Calculated properties

C₂H₆BiN₉OS in P1̄ was studied in r2SCAN+rVV10, where its principal EFG component Vzz at the Bi site equals -12.3 ×10²¹ V/m², its η of the EFG at Bi equals 0.65, its Bi quadrupolar coupling magnitude equals 126 MHz, its highest-frequency Bi NQR line equals 20.2 MHz, its principal EFG component Vzz at the O site equals 16.4 ×10²¹ V/m² and its η of the EFG at O equals 0.17.
Na₃Yb₂CrO₆ in C2/m was studied in HSE06, where its calculated band gap equals 4.45 eV.
La₄Sb₂PSe in P2/m was studied in r2SCAN+rVV10, where its K0 equals 66 GPa.
Zr₈Sn₄CN₃ in P3̄m1 was studied in r²SCAN, where its calculated band gap in the presence of spin-orbit coupling equals 0.00 eV.
La₂PtGa₇ in P4̄m2 was studied in r²SCAN, where its DOS(EF) (with SOC) equals 0.37 per eV per atom.
C11H14BCoF4 in Cc was studied in r2SCAN+SOC, where its energy separation of the spin-split valence bands equals 0.00 meV and its SOC-induced conduction-band spin splitting equals 0.00 meV.
Within r²SCAN, La₃Rh₄Ga₂ in C2/m is found to have a gallium 4s occupation number per atom of 1.2, a band center ε_4s − EF of occupied Ga states of -6.94 eV, a gallium 4p occupation number per atom of 2.0 and a band center ε_4p − EF of occupied Ga states of -2.79 eV.
SrRhCuH₆ in P312 was studied in r²SCAN, where its energy above the ground-state hull equals 63 meV per atom, its cohesive energy (E_coh) equals 3.14 eV/atom and its theoretical density equals 4.64 g/cm3.
LaAg₄Au in F4̄3m was studied in r²SCAN, where its distance between nearest silver atoms equals 2.76 Å, its Ag–Au nearest-neighbor distance equals 3.26 Å and its La–Ag nearest-neighbor distance equals 3.26 Å.
Within r2SCAN+rVV10, C9H9ClCuN5 in P-1 is found to have an average Bader charge of Cu of 0.75 e, an average Bader charge of C of 0.24 e, an average Bader charge of N of -0.61 e, an average Bader charge of H of 0.09 e and an average Bader charge of Cl of -0.70 e.
Within r²SCAN, V₂Ru₃Rh₃ in Pmmm is found to have a Fermi-level DOS projected onto V 3d orbitals (per eV per V atom) of 0.73, a Fermi-level DOS projected onto Ru 4d orbitals (per eV per Ru atom) of 1.06 and a Fermi-level DOS projected onto Rh 4d orbitals (per eV per Rh atom) of 0.60.
Within r²SCAN, V₂MnCoIr₂Ga₂ in P4̄m2 is found to have a magnetic moment on the vanadium atom of 0.90 μ_B, a magnetic moment on the manganese atom of -3.19 μ_B and a magnetic moment on the cobalt atom of 1.63 μ_B.
FePt₆Cu₅ in Immm was studied in r²SCAN, where its G equals 72.7 GPa, its modulus of elasticity equals 196 GPa, its negative ratio of transverse to axial strain equals 0.35, its theoretical density equals 15.8 g/cm3, its modulus of hydrostatic compression equals 214 GPa and its universal anisotropy index (5G_V/GR + KV/KR − 6) equals 1.0.
KCaIrH₆ in F4̄3m was studied in r²SCAN, where its highest-frequency H NQR line equals 0.060 MHz.
Within r²SCAN, Pa₂O₅ in C2/c is found to have a protactinium 6d occupation number per atom of 1.5, a normalized first moment of the occupied Pa 6d projected density of states about the VBM of -3.16 eV, a protactinium 5f occupation number per atom of 1.5, a normalized first moment of the occupied Pa 5f projected density of states about the VBM of -1.90 eV, an oxygen 2p occupation number per atom of 4.5 and a normalized first moment of the occupied O 2p projected density of states about the VBM of -2.25 eV.
Cs₄Au₂HBr in P2/m was studied in r2SCAN+rVV10, where its average Bader charge of Cs equals 0.79 e, its average Bader charge of Au equals -0.78 e, its average Bader charge of H equals -0.77 e and its average Bader charge of Br equals -0.82 e.